Computed values

Within r2SCAN+D3(BJ), a two-dimensional structure of monoclinic indium(II) selenide (1 ML) is found to have a VBM depth below vacuum of 5.66 eV.
Within LDA, RuNiAl2 in P4/mmm is found to have a N(E) within ~0.2 eV of EF of 0.350 states/eV per atom and a Fermi-surface average of vF of 5.319 10⁵ m/s.
Within PBE, Ge1 Si1 W1 in I4mm, No. 107 is found to have a volume of 14.5 A^3/atom.
Within PBE0@PBE, the neutral O vacancy in wurtzite zinc monoxide (supercell of 36 atoms) is found to have a calculated widest gap in the density of states around EF of 3.227 eV and a calculated energy separation between the highest filled and lowest empty states of 3.227 eV. Experiment gives undoped ZnO (wurtzite, P63mc) a band gap of 3.2 eV.
Within PBE, a (111)-oriented surface of cubic cadmium difluoride (slab thickness = 19.0 Å) is found to have an E_surf of 0.32 J m-2.
The (110) surface of TiNbRu2 in Fm-3m (4.4 Å film) was studied in PBEsol, where its calculated band gap equals 0.00 eV.
Within SCAN, a (001)-oriented film of Nb1 Si4 W1 (thickness ≈ 12 Å) is found to have a WF of 4.35 eV.
Within PBEsol, Cs1 P2 S6 Tl1 in Imm2, No. 44 is found to have a ΔHf of -0.52 eV per atom.